Computed values

| compound | symmetry | system | theory | remark | result |
|---|---|---|---|---|---|
| β-cristobalite silicon dioxide | I4̄2d | (001) plane strained biaxially by -3% | BKS (force field) | doubtful | elastic strain energy 1.989 meV per atom; average in-plane stress (tensile positive) -0.533 GPa |
| fcc platinum | - | (001) plane strained biaxially by +2.4% | MACE-MPA-0 (machine-learned potential) | - | elastic strain energy 7.434 meV per atom; average in-plane stress (tensile positive) 2.918 GPa |
| hexagonal molybdenum phosphide | - | -1.5% strain applied along the [11̄00] axis | PET-OMAD-S (machine-learned potential) | - | elastic strain energy 2.125 meV per atom; axial stress under uniaxial loading (tensile positive) -3.276 GPa |
| Li2O | Fm-3m | +1% biaxial strain in the (001) plane | rigid-ion Morse (force field) | - | elastic strain energy 0.855 meV per atom; average in-plane stress (tensile positive) 1.657 GPa |
| wurtzite BeO | P63mc | -1.5% biaxial strain in the (0001) plane | GGA-PBE | - | elastic strain energy 5.761 meV per atom; average in-plane stress (tensile positive) -8.278 GPa |
| delafossite copper(I) aluminate | R3̄m | (0001) plane strained biaxially by +0.5% | rigid-ion Morse (force field) | - | elastic strain energy 0.584 meV per atom; average in-plane stress (tensile positive) 1.890 GPa |
| purple plague (AuAl₂) | Fm3̄m | (001) plane strained biaxially by +1% | SevenNet-l3i5 (machine-learned potential) | - | elastic strain energy 0.919 meV per atom; average in-plane stress (tensile positive) 0.797 GPa |
| cubic zinc(II) sulfide | - | -0.8% strain applied along the [111] axis | Stillinger-Weber (force field) | - | elastic strain energy 0.265 meV per atom; axial stress under uniaxial loading (tensile positive) -0.448 GPa |